hybrid DFT (HSE06) run on zircon-type VLaO₄, +1.5% (001) biaxial strain finished: calculated direct band gap = 4.700 eV, strain energy = 3.344 meV per atom, avg. in-plane stress (+ = tension) = 2.538 GPa